Relaxed structures from a DFT study of these cases:
- P on Si's site with added H near the interface of Al2O3 on Si(001)
- P on Si's site near the interface of Al2O3 on Si(001)

They can include metastable forms and reference structures, such as a clean host or a free molecule. Learned potentials proposed many of the starting structures, and made any amorphous part.

A periodic cell (Al54H5O93PSi103), relaxed in r2SCAN:
256
Lattice="10.8885 0 0 0 10.8885 0 0.0498 0.3116 31.9149" pbc="T T T"
O 1.462 4.239 0.025
O 4.044 7.085 0.102
Si 8.375 2.572 0.547
Si 0.247 5.288 0.523
Si 5.116 5.913 0.529
Si 6.013 10.42 0.489
Si 7.744 8.752 0.628
Si 10.704 0.43 0.676
Si 2.572 3.181 0.685
Si 3.052 8.247 0.709
Si 6.878 1.324 1.839
Si 1.394 6.952 1.803
Si 6.817 6.963 1.834
Si 1.443 1.541 1.949
Si 9.578 4.154 1.872
Si 9.504 9.683 1.87
Si 4.116 4.329 1.974
Si 4.323 9.668 1.997
Si 5.527 2.828 3.144
Si 2.853 0.147 3.228
Si 8.218 5.579 3.158
Si 0.044 8.305 3.164
Si 8.223 0.12 3.341
Si 0.021 2.844 3.318
Si 2.721 5.648 3.305
Si 5.556 8.257 3.369
Si 6.87 4.2 4.538
Si 1.428 9.663 4.542
Si 4.173 1.526 4.593
Si 1.399 4.235 4.639
Si 9.572 6.948 4.556
Si 9.584 1.483 4.678
Si 4.122 6.944 4.669
Si 6.901 9.627 4.702
Si 5.508 5.543 5.945
Si 0.091 0.112 5.966
Si 5.513 0.147 5.98
Si 2.791 2.863 5.962
Si 8.208 2.872 5.972
Si 0.036 5.604 5.962
Si 2.759 8.325 5.969
Si 8.262 8.267 6.016
Si 1.44 1.487 7.331
Si 4.152 4.211 7.328
Si 9.577 4.231 7.322
Si 6.862 6.898 7.335
Si 1.415 6.952 7.333
Si 4.131 9.67 7.322
Si 9.625 9.654 7.344
Si 6.87 1.503 7.356
Si 2.798 0.129 8.702
Si 8.255 0.129 8.698
Si 0.054 2.858 8.667
Si 5.499 2.867 8.704
Si 2.794 5.579 8.679
Si 8.224 5.555 8.71
Si 0.079 8.307 8.709
Si 5.487 8.286 8.666
Si 1.423 4.215 10.028
Si 9.598 6.936 10.037
Si 6.871 9.627 10.016
Si 4.154 1.496 10.058
Si 9.613 1.5 10.069
Si 6.865 4.202 10.088
Si 4.153 6.921 10.067
Si 1.453 9.647 10.072
Si 0.105 0.135 11.415
Si 5.556 0.134 11.377
Si 2.767 2.842 11.389
Si 8.218 2.826 11.45
Si 0.07 5.595 11.374
Si 5.546 5.593 11.448
Si 2.778 8.266 11.426
Si 8.213 8.258 11.386
H 8.353 10.936 11.956
Si 4.175 4.163 12.707
Si 9.545 4.289 12.713
Si 4.182 9.677 12.68
Si 9.352 9.867 12.659
Si 1.424 1.505 12.799
Si 1.344 6.965 12.796
Si 6.905 1.411 12.852
Si 6.918 6.95 12.852
Si 10.83 2.91 14.045
Si 2.807 5.524 14.003
Si 5.546 8.424 14.097
Si 10.768 8.368 14.089
Si 2.849 10.977 14.071
Si 5.469 2.83 14.167
Si 8.279 5.567 14.242
P 8.114 0.163 14.43
Si 4.142 6.983 15.261
Si 1.393 9.658 15.34
Si 1.413 4.189 15.364
Si 6.809 4.2 15.541
Si 4.076 1.48 15.564
Si 9.477 1.658 15.571
Si 9.604 6.976 15.663
Si 6.737 9.699 15.77
Si 0.444 0.581 16.427
Si 2.128 2.286 16.576
Si 5.678 5.92 16.647
Si 2.652 8.149 16.608
Si 0.502 5.82 16.753
Si 7.992 8.103 17.035
Si 5.545 0.459 17.126
Si 7.912 2.746 17.067
O 1.577 7.011 17.169
O 6.84 6.933 17.278
O 6.931 1.398 17.536
H 4.896 5.383 17.777
O 3.578 8.739 17.785
H 0.129 0.293 17.855
O 2.179 2.356 18.239
O 0.415 5.047 18.199
O 8.528 8.754 18.406
O 8.273 3.36 18.491
O 5.156 0.39 18.76
Al 1.041 3.638 19.248
Al 1.599 0.862 19.294
O 1.501 10.036 19.283
Al 7.003 0.889 19.432
Al 3.727 8.279 19.444
O 8.766 0.618 19.614
O 2.488 4.674 19.594
O 5.43 7.631 19.583
O 0.324 2.06 19.68
Al 1.154 6.059 19.743
O 5.411 4.706 19.832
O 7.913 5.627 19.864
Al 8.641 9.64 19.943
Al 6.249 6.169 20.026
O 2.246 7.482 19.997
O 10.688 7.22 20.094
Al 7.62 3.79 20.163
O 6.571 2.306 20.33
O 6.895 10.16 20.316
Al 4.409 0.207 20.444
Al 0.857 8.79 20.358
O 2.869 1.058 20.528
Al 9.819 1.609 20.637
Al 3.894 4.434 20.575
O 0.258 4.695 20.569
Al 9.123 6.636 20.708
O 4.271 9.396 20.713
O 10.172 9.643 20.808
Al 6.016 8.707 20.982
O 8.085 8.116 21.094
O 9.064 3.141 21.174
O 4.124 3.043 21.635
O 6.098 6.645 21.776
O 5.224 0.734 21.935
O 10.612 0.942 22.049
O 3.404 5.509 22
Al 2.788 1.932 22.066
Al 5.841 2.508 22.076
O 6.923 4.069 22.059
Al 10.443 4.436 22.15
O 1.381 9.223 22.115
O 9.083 5.695 22.238
O 1.504 3.144 22.369
Al 10.643 10.045 22.52
O 6.217 9.147 22.747
Al 4.65 6.476 22.75
O 7.364 1.678 22.914
Al 8.209 8.454 22.895
Al 6.668 10.939 22.919
Al 8.322 3.128 22.981
Al 2.173 4.662 22.979
O 0.718 5.62 23.057
Al 7.225 5.585 23.103
O 9.998 8.315 23.185
O 2.166 0.92 23.345
O 3.982 7.969 23.272
O 8.354 10.227 23.255
Al 2.43 8.779 23.413
Al 0.413 1.809 23.531
O 10.065 3.176 23.461
O 5.293 2.737 23.971
O 5.487 5.576 23.981
Al 10.904 7.001 23.954
O 7.654 7.157 23.962
O 10.748 10.834 24.249
O 7.946 4.356 24.315
Al 4.984 9.187 24.282
O 2.994 4.128 24.421
O 5.744 10.835 24.514
O 1.467 7.852 24.58
Al 4.753 4.213 24.709
O 3.211 9.78 24.713
Al 9.134 10.494 24.843
Al 2.156 0.456 25.096
Al 5.081 1.431 25.097
O 1.04 2.065 25.313
O 10.251 6.164 25.361
Al 8.871 5.066 25.598
O 3.453 1.587 25.712
Al 7.4 7.685 25.653
O 5.711 8.294 25.651
O 8.553 9.056 25.704
Al 2.315 3.175 25.859
O 8.565 0.622 26.191
Al 1.999 8.441 26.207
O 7.721 6.101 26.449
O 1.441 10.224 26.435
O 4.491 4.351 26.486
O 1.85 4.927 26.535
O 5.883 2.029 26.567
O 9.874 4.228 26.815
O 3.47 7.444 26.763
Al 0.284 5.746 26.915
Al 3.387 5.709 27.066
Al 7.361 1.38 27.182
O 0.799 7.523 27.186
Al 5.186 8.115 27.421
Al 8.231 9.757 27.37
O 2.731 2.906 27.743
Al 4.727 2.87 27.679
O 7.255 8.292 27.684
Al 0.413 10.864 27.744
Al 9.679 2.982 27.999
O 9.941 9.726 27.962
O 7.968 2.654 28.184
Al 7.618 6.591 28.176
O 7.054 10.893 28.216
O 10.62 1.521 28.339
O 5.657 6.548 28.266
O 4.682 9.432 28.38
O 9.44 6.888 28.534
Al 10.645 8.134 28.488
O 0.523 5.227 28.682
O 4.432 1.358 28.772
Al 2.703 1.544 28.948
Al 1.91 4.196 28.9
O 3.317 5.286 28.851
O 1.805 10.939 28.929
O 5.603 3.78 28.956
Al 5.455 10.758 29.12
O 7.964 5.226 29.298
Al 5.005 5.404 29.418
Al 7.284 3.64 29.536
Al 9.818 5.41 29.621
O 9.914 3.516 29.688
O 1.649 2.687 29.904
O 0.575 8.578 29.888
Al 10.852 2.071 30.184
Al 1.416 9.938 30.373
O 5.711 10.919 30.838
O 0.404 0.422 31.027
O 5.539 5.549 31.032
O 7.541 3.156 31.156
O 10.302 6.014 31.169
H 8.208 8.685 31.157
H 3.441 2.871 31.521
O 2.639 9.612 31.495
O 9.793 1.977 31.879

A periodic cell (Al54H5O93PSi103, charge +1, net moment 1 μB), relaxed in r2SCAN:
256
Lattice="10.8885 0 0 0 10.8885 0 0.0498 0.3116 31.9149" pbc="T T T"
O 1.468 4.247 0.026
O 4.044 7.09 0.107
Si 8.377 2.574 0.545
Si 0.249 5.292 0.517
Si 5.115 5.917 0.527
Si 6.014 10.425 0.486
Si 7.747 8.759 0.628
Si 10.703 0.431 0.675
Si 2.577 3.187 0.682
Si 3.05 8.252 0.708
Si 6.876 1.331 1.838
Si 1.393 6.957 1.801
Si 6.818 6.969 1.829
Si 1.445 1.546 1.942
Si 9.579 4.16 1.866
Si 9.502 9.689 1.878
Si 4.116 4.336 1.977
Si 4.324 9.675 1.992
Si 5.527 2.834 3.144
Si 2.855 0.154 3.221
Si 8.22 5.586 3.15
Si 0.045 8.309 3.166
Si 8.217 0.13 3.344
Si 0.024 2.852 3.31
Si 2.72 5.656 3.304
Si 5.556 8.264 3.362
Si 6.873 4.212 4.532
Si 1.432 9.671 4.539
Si 4.169 1.532 4.59
Si 1.397 4.241 4.636
Si 9.571 6.951 4.553
Si 9.585 1.497 4.67
Si 4.121 6.955 4.663
Si 6.892 9.634 4.702
Si 5.509 5.556 5.937
Si 0.09 0.124 5.954
Si 5.501 0.151 5.983
Si 2.788 2.87 5.959
Si 8.213 2.887 5.966
Si 0.035 5.608 5.963
Si 2.764 8.335 5.968
Si 8.261 8.274 6.007
Si 1.434 1.494 7.326
Si 6.873 1.513 7.335
Si 4.155 4.221 7.314
Si 9.578 4.239 7.333
Si 6.863 6.909 7.331
Si 1.417 6.961 7.326
Si 4.124 9.676 7.34
Si 9.625 9.664 7.325
Si 2.773 0.137 8.712
Si 8.254 0.139 8.675
Si 0.057 2.859 8.677
Si 5.509 2.877 8.681
Si 2.798 5.587 8.665
Si 8.226 5.575 8.714
Si 0.075 8.324 8.692
Si 5.497 8.293 8.676
Si 4.158 1.512 10.022
Si 1.426 4.232 10.019
Si 9.589 6.983 10.03
Si 6.879 9.662 10.018
Si 9.589 1.5 10.07
Si 6.867 4.208 10.073
Si 4.152 6.927 10.059
Si 1.405 9.665 10.089
Si 5.542 0.163 11.361
Si 2.79 2.855 11.363
Si 0.063 5.62 11.35
Si 5.552 5.593 11.44
Si 2.777 8.282 11.409
Si 8.208 8.301 11.414
Si 0.044 0.147 11.469
Si 8.217 2.84 11.451
Si 4.197 4.157 12.71
Si 9.578 4.295 12.696
Si 4.199 9.67 12.661
Si 1.477 1.5 12.771
Si 6.854 1.461 12.846
Si 1.4 6.926 12.771
Si 6.926 6.94 12.846
Si 9.541 9.639 12.82
Si 0.081 2.961 13.98
Si 2.856 5.529 14.01
Si 5.555 8.415 14.076
Si 2.874 10.966 14.057
Si 5.474 2.841 14.223
Si 8.293 5.557 14.236
Si 10.893 8.263 14.172
P 8.163 10.958 14.213
H 8.307 2.676 14.509
Si 9.33 1.804 15.302
Si 4.14 7.022 15.26
Si 1.469 4.217 15.377
Si 1.4 9.714 15.365
Si 4.061 1.462 15.576
Si 6.82 4.237 15.575
Si 9.601 6.946 15.682
Si 6.779 9.697 15.688
Si 0.355 0.661 16.338
Si 2.107 2.289 16.574
Si 2.647 8.182 16.629
Si 5.668 5.963 16.659
Si 0.514 5.823 16.759
Si 8.005 8.13 17.018
Si 5.572 0.467 17.116
Si 7.926 2.763 17.111
O 1.569 7.038 17.145
O 6.842 6.979 17.253
O 6.946 1.406 17.525
H 10.777 0.411 17.731
H 4.884 5.444 17.797
O 3.59 8.748 17.797
O 2.163 2.337 18.23
O 0.424 5.05 18.193
O 8.532 8.79 18.38
O 8.311 3.341 18.534
O 5.179 0.371 18.743
O 1.425 10.054 19.218
Al 1.594 0.865 19.307
Al 1.015 3.641 19.265
Al 7.008 0.878 19.451
Al 3.75 8.251 19.451
O 8.766 0.612 19.621
O 2.465 4.663 19.614
O 5.447 7.614 19.578
O 0.315 2.057 19.681
O 5.383 4.705 19.823
Al 1.147 6.061 19.768
O 7.91 5.61 19.871
Al 8.64 9.631 19.947
Al 6.245 6.146 20.047
O 2.242 7.489 19.975
O 10.682 7.224 20.087
Al 7.639 3.776 20.204
O 6.57 2.303 20.329
Al 0.845 8.803 20.339
O 6.896 10.145 20.314
Al 4.418 11.081 20.448
O 2.869 1.033 20.529
Al 3.882 4.425 20.587
O 0.214 4.704 20.559
Al 9.82 1.592 20.651
Al 9.129 6.613 20.72
O 4.278 9.381 20.706
O 10.165 9.64 20.811
Al 6.029 8.686 20.99
O 8.087 8.101 21.089
O 9.074 3.123 21.2
O 4.118 3.027 21.633
O 6.094 6.643 21.782
O 5.236 0.721 21.928
O 3.403 5.506 22.005
O 10.625 0.931 22.052
Al 2.768 1.933 22.063
Al 5.838 2.497 22.085
O 6.924 4.062 22.059
O 1.386 9.227 22.097
Al 10.455 4.412 22.165
O 9.084 5.675 22.249
O 1.492 3.161 22.338
Al 10.641 10.033 22.524
O 6.224 9.138 22.748
Al 4.65 6.47 22.762
O 7.366 1.669 22.915
Al 8.212 8.443 22.897
Al 6.675 10.928 22.924
Al 8.327 3.115 23.002
Al 2.174 4.658 22.987
O 0.721 5.617 23.053
Al 7.228 5.574 23.116
O 10.003 8.304 23.179
O 8.362 10.218 23.249
O 3.982 7.966 23.269
O 2.157 0.933 23.352
Al 2.431 8.781 23.406
O 10.07 3.158 23.483
Al 0.4 1.778 23.56
O 5.296 2.728 23.968
O 5.489 5.563 23.983
Al 10.907 6.995 23.958
O 7.656 7.148 23.965
O 7.945 4.344 24.323
Al 4.985 9.183 24.284
O 10.742 10.83 24.251
O 2.994 4.108 24.419
O 5.752 10.829 24.515
O 1.468 7.856 24.575
Al 4.753 4.201 24.713
O 3.219 9.79 24.693
Al 9.128 10.489 24.846
Al 2.173 0.452 25.104
Al 5.09 1.424 25.101
O 1.042 2.049 25.331
O 10.253 6.155 25.36
Al 8.872 5.06 25.604
O 3.463 1.584 25.717
Al 7.399 7.679 25.658
O 5.708 8.286 25.65
O 8.551 9.051 25.701
Al 2.315 3.168 25.869
O 8.566 0.62 26.189
Al 1.993 8.429 26.211
O 7.719 6.094 26.45
O 1.45 10.215 26.433
O 4.487 4.343 26.488
O 1.851 4.923 26.529
O 5.889 2.028 26.568
O 9.875 4.223 26.819
O 3.468 7.438 26.761
Al 0.284 5.737 26.918
Al 3.385 5.704 27.069
Al 7.364 1.375 27.186
O 0.796 7.514 27.186
Al 5.184 8.109 27.422
Al 8.232 9.751 27.371
O 2.728 2.902 27.749
Al 4.728 2.864 27.68
O 7.255 8.285 27.68
Al 0.416 10.861 27.736
Al 9.681 2.976 28.002
O 9.945 9.72 27.958
O 7.97 2.648 28.189
Al 7.617 6.585 28.177
O 7.056 10.886 28.216
O 10.623 1.516 28.339
O 5.656 6.542 28.266
O 4.682 9.425 28.382
O 9.44 6.882 28.534
Al 10.644 8.128 28.49
O 0.525 5.219 28.684
O 4.433 1.352 28.771
Al 1.912 4.19 28.91
O 3.317 5.281 28.853
O 1.803 10.934 28.928
Al 2.704 1.538 28.95
O 5.602 3.775 28.958
Al 5.456 10.753 29.117
O 7.963 5.221 29.301
Al 5.004 5.399 29.417
Al 7.283 3.635 29.536
Al 9.817 5.405 29.62
O 9.916 3.511 29.691
O 1.653 2.68 29.914
O 0.574 8.569 29.892
Al 10.854 2.064 30.18
Al 1.412 9.933 30.37
O 5.712 10.919 30.836
O 0.397 0.416 31.029
O 5.535 5.548 31.034
O 7.538 3.156 31.159
O 10.3 6.014 31.168
H 8.222 8.693 31.16
H 3.452 2.882 31.522
O 2.634 9.618 31.499
O 9.792 1.977 31.885

A periodic cell (Al54H5O93PSi103, charge +2), relaxed in r2SCAN:
256
Lattice="10.8885 0 0 0 10.8885 0 0.0498 0.3116 31.9149" pbc="T T T"
O 1.454 4.238 0.026
O 4.023 7.08 0.108
Si 8.361 2.566 0.539
Si 0.236 5.283 0.515
Si 5.098 5.909 0.523
Si 5.995 10.417 0.481
Si 7.725 8.747 0.622
Si 10.684 0.424 0.67
Si 2.56 3.175 0.681
Si 3.032 8.246 0.702
Si 6.854 1.324 1.831
Si 1.373 6.951 1.797
Si 6.796 6.961 1.827
Si 1.422 1.538 1.941
Si 9.559 4.151 1.862
Si 9.479 9.68 1.869
Si 4.096 4.328 1.973
Si 4.303 9.668 1.989
Si 5.503 2.823 3.135
Si 8.196 5.575 3.143
Si 2.829 0.142 3.215
Si 0.018 8.3 3.156
Si 8.19 0.118 3.334
Si 10.888 2.842 3.306
Si 2.696 5.647 3.296
Si 5.53 8.252 3.356
Si 6.846 4.2 4.522
Si 9.546 6.94 4.543
Si 1.404 9.659 4.528
Si 4.143 1.522 4.58
Si 1.373 4.232 4.628
Si 9.555 1.484 4.661
Si 4.095 6.944 4.656
Si 6.865 9.623 4.693
Si 0.058 0.109 5.94
Si 2.76 2.859 5.948
Si 5.479 5.54 5.924
Si 5.47 0.139 5.971
Si 8.181 2.873 5.955
Si 0.009 5.599 5.952
Si 2.731 8.32 5.956
Si 8.23 8.26 5.995
Si 1.399 1.482 7.307
Si 6.838 1.499 7.324
Si 4.124 4.21 7.303
Si 9.55 4.225 7.314
Si 1.388 6.95 7.318
Si 6.832 6.893 7.315
Si 9.594 9.647 7.312
Si 4.09 9.663 7.323
Si 2.728 0.119 8.69
Si 8.223 0.124 8.656
Si 0.028 2.85 8.66
Si 5.469 2.86 8.67
Si 2.766 5.574 8.656
Si 8.193 5.555 8.691
Si 0.04 8.308 8.683
Si 5.459 8.275 8.652
Si 4.099 1.497 9.999
Si 9.563 1.484 10.046
Si 1.396 4.215 10.009
Si 4.121 6.915 10.047
Si 9.561 6.949 10.013
Si 6.848 9.639 9.989
Si 6.837 4.189 10.054
Si 1.369 9.649 10.08
Si 5.474 0.12 11.309
Si 0.033 5.596 11.347
Si 2.74 2.834 11.362
Si 8.194 2.821 11.424
Si 5.523 5.575 11.415
Si 2.736 8.265 11.397
Si 8.16 8.26 11.377
Si 10.897 0.146 11.459
Si 4.166 4.144 12.682
Si 9.531 4.279 12.696
Si 4.147 9.658 12.653
Si 1.42 1.495 12.791
Si 6.76 1.456 12.765
Si 1.361 6.917 12.767
Si 6.891 6.916 12.832
Si 9.499 9.603 12.77
Si 0.034 2.991 14.011
Si 2.834 5.515 13.987
Si 5.495 8.372 14.05
P 7.908 10.784 14.062
Si 2.854 10.98 14.06
Si 5.446 2.827 14.189
Si 8.271 5.554 14.222
Si 10.853 8.265 14.175
H 8.76 0.877 14.854
Si 4.13 6.963 15.272
Si 1.49 4.203 15.387
Si 1.422 9.676 15.352
Si 6.818 4.196 15.531
Si 4.087 1.452 15.578
Si 9.599 6.914 15.681
Si 6.697 9.621 15.714
Si 9.776 1.984 15.762
Si 0.499 0.577 16.507
Si 2.181 2.294 16.636
Si 2.663 8.154 16.631
Si 5.673 5.901 16.656
Si 0.529 5.807 16.764
Si 8.004 8.077 17.023
Si 5.594 0.472 17.123
Si 7.915 2.791 17.099
O 6.846 6.918 17.247
O 1.561 7.037 17.156
O 7.005 1.381 17.462
H 4.903 5.349 17.785
O 3.62 8.73 17.779
H 0.116 0.254 17.901
O 0.436 5.027 18.182
O 2.23 2.375 18.281
O 8.528 8.784 18.357
O 8.275 3.392 18.51
O 5.215 0.402 18.745
Al 1.637 0.879 19.343
Al 1.021 3.665 19.31
O 1.54 10.056 19.264
Al 7.04 0.876 19.469
Al 3.773 8.276 19.453
O 8.796 0.615 19.601
O 2.466 4.698 19.644
O 5.473 7.631 19.574
O 0.339 2.062 19.684
O 5.392 4.736 19.82
Al 1.169 6.089 19.776
O 7.936 5.62 19.883
Al 8.669 9.614 19.943
O 2.275 7.504 19.984
Al 6.273 6.164 20.058
O 10.712 7.258 20.079
Al 7.662 3.79 20.215
O 6.596 2.313 20.321
O 6.933 10.14 20.304
Al 0.891 8.817 20.361
Al 4.434 0.222 20.477
O 0.169 4.759 20.534
O 2.894 1.068 20.569
Al 3.899 4.455 20.604
Al 9.842 1.583 20.659
Al 9.183 6.589 20.735
O 4.309 9.405 20.703
O 10.206 9.668 20.791
Al 6.05 8.698 20.991
O 8.138 8.1 21.085
O 9.1 3.115 21.192
O 4.146 3.052 21.645
O 6.126 6.67 21.785
O 5.287 0.734 21.931
O 3.446 5.549 22.011
O 10.637 0.934 22.069
Al 2.746 2.016 22.071
Al 5.865 2.513 22.095
O 6.952 4.074 22.052
O 1.405 9.246 22.118
O 1.511 3.29 22.226
Al 10.539 4.403 22.18
O 9.123 5.659 22.268
Al 10.644 10.034 22.527
O 6.254 9.153 22.745
Al 4.694 6.496 22.779
O 7.407 1.684 22.914
Al 8.23 8.444 22.893
Al 6.713 10.945 22.928
Al 8.369 3.13 22.993
Al 2.214 4.716 22.988
Al 7.265 5.575 23.122
O 0.757 5.662 23.055
O 10.024 8.315 23.178
O 8.395 10.223 23.237
O 4.008 7.981 23.284
O 2.128 1.037 23.372
Al 2.459 8.798 23.419
O 10.115 3.152 23.493
Al 0.356 1.718 23.64
O 5.326 2.737 23.968
O 5.518 5.563 23.987
Al 0.04 7.016 23.974
O 7.677 7.153 23.965
O 7.977 4.343 24.321
Al 5.011 9.212 24.279
O 10.738 10.838 24.269
O 3.003 4.096 24.406
O 5.805 10.845 24.523
O 1.49 7.887 24.595
O 3.263 9.868 24.626
Al 4.765 4.204 24.712
Al 9.122 10.488 24.854
Al 2.217 0.472 25.114
Al 5.122 1.436 25.102
O 1.043 2.033 25.394
O 10.269 6.164 25.365
Al 8.886 5.069 25.606
O 5.715 8.297 25.646
O 3.492 1.61 25.719
Al 7.402 7.68 25.658
O 8.553 9.051 25.703
Al 2.322 3.178 25.878
O 8.575 0.622 26.194
Al 1.985 8.415 26.25
O 7.725 6.096 26.448
O 1.488 10.209 26.428
O 4.486 4.345 26.484
O 1.859 4.932 26.519
O 5.905 2.037 26.573
O 9.885 4.229 26.822
O 3.472 7.442 26.764
Al 0.29 5.731 26.927
Al 3.391 5.706 27.073
Al 7.373 1.375 27.192
O 0.794 7.507 27.21
Al 5.191 8.112 27.419
Al 8.238 9.75 27.376
Al 4.728 2.862 27.676
O 7.258 8.285 27.681
Al 0.428 10.867 27.718
O 2.731 2.908 27.757
O 9.959 9.722 27.948
Al 9.689 2.978 28
O 7.979 2.649 28.19
Al 7.617 6.583 28.177
O 7.061 10.885 28.22
O 10.628 1.516 28.337
O 5.657 6.541 28.261
O 4.681 9.426 28.377
O 9.437 6.88 28.54
Al 10.637 8.129 28.505
O 0.529 5.212 28.691
O 4.434 1.35 28.765
Al 1.918 4.188 28.926
O 3.317 5.285 28.857
O 1.802 10.932 28.927
Al 2.706 1.536 28.951
O 5.601 3.774 28.954
Al 5.456 10.753 29.111
O 7.961 5.218 29.301
Al 5.007 5.397 29.413
Al 7.282 3.632 29.531
Al 9.814 5.399 29.619
O 9.916 3.507 29.695
O 1.655 2.673 29.922
O 0.56 8.565 29.913
Al 10.853 2.058 30.173
Al 1.403 9.934 30.367
O 5.697 10.914 30.834
O 0.387 0.414 31.028
O 5.528 5.545 31.034
O 7.523 3.15 31.156
O 10.285 6.01 31.171
H 8.199 8.677 31.156
H 3.444 2.865 31.532
O 2.623 9.619 31.5
O 9.773 1.968 31.886
